Q: What does r2SCAN+rVV10 give for the reaction N-H* + NiCp2 → N-Ni(C5H5)* + CpH (first ligand exchange) on β-phase Si3N4(0001) with surface group densities of 6.0 nm⁻² (NH2) and 6.0 nm⁻² (NH) (1.50 nm² cell) (remark: not checked against measurements; a second program differs on some of this step's energies)?
A: The reaction energy (from the separated reactants to the separated products) is 1.00 eV, the reaction energy (from the separated reactants to the adsorbed products, before desorption) is 0.62 eV and the desorption energy of the gaseous product is 0.38 eV.